DFT results

compound & symmetry & case & theory & remark & lower end of the stable charge-state range [e] \\
\hline
monoclinic HfO2 & P21/c & interstitial Mo & DD-RSH-CAM & a lower state may be missing; a further charge may be stable; this method missed its lab check & 0.00 \\
4H-SiC & P63mc & Gd on C's site, on the 2a site with 4 Si neighbours at a mean 1.89 Å & r2SCAN with HSE06 band edges & a further charge may be stable; this method missed its lab check & -1 \\
ordered Sc$_{0.125}$Al$_{0.875}$N & Cm, no. 8 & Sn on the Al site, ordered alloy, Wyckoff position 2a, coordinated by 4 N at an average distance of 1.91 Å & DD-RSH-CAM & a charge may not be stable; a further charge may be stable; this method missed its lab check & -3 \\
ordered In$_{0.75}$Al$_{0.25}$As & P$\bar{4}$3m, no. 215 & B in an interstitial position, alloy with ordered site occupancies & hybrid DFT (HSE06) & a lower state may be missing; this method missed its lab check & 0.00 \\